Task: estimate the r2SCAN+rVV10 result for an unsupported (101) nanosheet comprising 3 cationic layers of t-HfO2 (P42/nmc) (indexed on a 3.6 × 3.6 × 5.2 Å cell, in-plane lattice relaxed, with areas as cut, bare) (remark: not checked against measurements; the film left that phase as it relaxed, and what it became depends on the search).
Answer: slab energy in excess of the bulk crystal divided by the total area of both surfaces 1.249 J/m², energy with respect to the bulk monoclinic (P21/c) phase 708.8 meV per cation and abs. face-to-face vacuum-level offset 0.00 eV

Q: What does r2SCAN on r2SCAN+rVV10 geometries give for a free-standing (111) slab of monoclinic (P21/c) ZrO2 with 2 cation layers (in-plane lattice relaxed, with areas as cut, bare) (remark: not checked against measurements; the film left that phase as it relaxed, and what it became depends on the search)?
A: The slab energy in excess of the bulk crystal divided by the total area of both surfaces is 0.901 J/m², the energy with respect to the bulk monoclinic (P21/c) phase is 695.1 meV per cation and the abs. face-to-face vacuum-level offset is 0.00 eV.

Task: estimate the LDA on r2SCAN+rVV10 geometries result for a free-standing (101) film of 8 cation layers cut from polar orthorhombic (Pca21) Hf0.5Zr0.5O2 (polar axis c, Hf and Zr in alternate planes, 1×2 cell, with 3 × (F⁻ added on the positive face and O replaced by F on the negative face) per 74 Å² cell) (remark: not checked against measurements; includes the effect of the field from its faces' net charge).
Answer: slab excess energy over the bulk crystal and isolated HF and H2O at 0 K, divided by the combined area of both faces 0.980 J/m², energy measured from bulk monoclinic (P21/c) and reservoirs of free HF and H2O at 0 K 324.7 meV per cation and energy change ΔE on adding charges to the faces of the bare film by uptake of HF and loss of H2O (per pair, negative when favoured) -3.294 eV